Calculated properties

Compound	Space group	Functional	ΔH_f [eV/atom]
RbNdW2O8	C2/c	r2SCAN	-2.76